First-principles data

Calculations on the reaction H(surface) + HBr(g) → Br(surface) + H2(g) on Ge(100)-(2×1), with one H on each dimer atom, after replacing 6.3 H per nm² by Br (1.28 nm² cell) with RPA@PBEsol//r2SCAN+rVV10 (remark: r2SCAN+rVV10 missed its lab check on metals) yield a mean differential reaction energy over the range from zero to this coverage of -0.80 eV.